First-principles data

formula	case	functional	remark	initial-state indium 1s core-electron binding energy minus its mean value in the film without defects [eV]	initial-state In 1s core-level shift (CLS) from the same atom's binding energy in the pristine structure [eV]
a-InGaZnO4	In atom (bonded to 6 O; 3.41 Å from the defect) at interstitial H (charge -1; as a hydroxyl; nearest metals Zn at 2.6 Å, Zn at 2.7 Å, In at 2.7 Å, Ga at 3.1 Å and Ga at 3.3 Å)	r2SCAN meta-GGA	not checked against measurements; a learned potential made the glass; metals trap two of the electrons, and in HSE06 such forms are almost never as stable as charge +1; includes a lasting rearrangement of the glass; without the cell's charged background, about 0.2 eV higher per unit of positive charge; with the core hole its sign may differ	-0.27	-0.12
amorphous oxide with a metal composition of In:Ga:Zn = 4:2:3	In atom (bonded to 6 O; 3.83 Å from the defect) at an O vacancy holding one H (charge -1; as H on metal; the missing O was bonded to 1 In, 1 Ga and 2 Zn; nearest metals In at 1.4 Å, In at 2.1 Å, In at 2.1 Å, Zn at 3.0 Å and Ga at 3.4 Å)	r2SCAN meta-GGA	not checked against measurements; a learned potential made the glass; metals trap two of the electrons, and in HSE06 such forms are almost never as stable as charge +1; without the cell's charged background, about 0.2 eV higher per unit of positive charge; with the core hole its sign may differ	-0.18	-0.04
amorphous oxide with a metal composition of In:Ga:Zn = 1:1:4	In atom (bonded to 5 O; to 6 O without the defect; 3.54 Å from the defect) at an O vacancy (charge 0; the missing O was bonded to 4 Zn; nearest metals Zn at 1.5 Å, Zn at 1.8 Å, Zn at 1.9 Å, Zn at 3.2 Å and Zn at 3.3 Å)	r2SCAN meta-GGA	not checked against measurements; a learned potential made the glass; with the core hole its sign may differ	0.24	-0.03
amorphous In-Zn mixed oxide with a molar In-to-Zn ratio of 1:2	In atom (bonded to 6 O; 3.08 Å from the defect) at interstitial H (charge -1; as H on metal; nearest metals Zn at 1.6 Å, In at 2.3 Å, In at 2.5 Å, Zn at 2.8 Å and In at 3.1 Å)	r2SCAN meta-GGA	not checked against measurements; a learned potential made the glass; the structure isn't a minimum in HSE06; usually not the lowest form at this charge; includes a lasting rearrangement of the glass; without the cell's charged background, about 0.2 eV higher per unit of positive charge; with the core hole its sign may differ	-0.28	-0.28
amorphous oxide with a metal composition of In:Ga:Zn = 10:1:1	In atom (bonded to 5 O; to 6 O without the defect; 2.37 Å from the defect) at an O vacancy holding one H (charge -1; as H on metal; the missing O was bonded to 3 In; nearest metals In at 2.1 Å, In at 2.2 Å, In at 2.4 Å, Ga at 2.9 Å and In at 3.5 Å)	r2SCAN meta-GGA	not checked against measurements; a learned potential made the glass; it may ionize in a larger cell; metals trap two of the electrons, and in HSE06 such forms are almost never as stable as charge +1; includes a lasting rearrangement of the glass; without the cell's charged background, about 0.2 eV higher per unit of positive charge; with the core hole its sign may differ	-0.16	0.57
amorphous In2O3	In atom (bonded to 4 O and 1 H; to 5 O without the defect; 1.92 Å from the defect) at an O vacancy holding two H (charge 0; as two H on metals; the missing O was bonded to 4 In; nearest metals In at 2.1 Å, In at 2.4 Å, In at 2.7 Å, In at 2.8 Å and In at 3.5 Å)	r2SCAN meta-GGA	not checked against measurements; a learned potential made the glass; includes a lasting rearrangement of the glass; with the core hole its sign may differ	0.54	0.26
amorphous In-Ga mixed oxide with a molar In-to-Ga ratio of 1:1	In atom (bonded to 6 O; to 5 O without the defect; 3.34 Å from the defect) at an O vacancy holding one H (charge +1; as H on metal; the missing O was bonded to 3 In and 1 Ga; nearest metals Ga at 1.8 Å, In at 2.3 Å, In at 2.4 Å, Ga at 3.2 Å and In at 3.3 Å)	r2SCAN meta-GGA	not checked against measurements; a learned potential made the glass; without the cell's charged background, about 0.2 eV higher per unit of positive charge; with the core hole its sign may differ	0.49	0.40
amorphous oxide with a metal composition of In:Ga:Zn = 4:1:1	In atom (bonded to 5 O; 3.37 Å from the defect) at an O vacancy holding one H (charge -1; as H on metal; the missing O was bonded to 3 In and 1 Ga; nearest metals In at 1.6 Å, In at 1.7 Å, In at 2.5 Å, In at 3.3 Å and In at 3.4 Å)	r2SCAN meta-GGA	not checked against measurements; a learned potential made the glass; it may ionize in a larger cell; metals trap two of the electrons, and in HSE06 such forms are almost never as stable as charge +1; without the cell's charged background, about 0.2 eV higher per unit of positive charge; with the core hole its sign may differ	-0.03	-0.10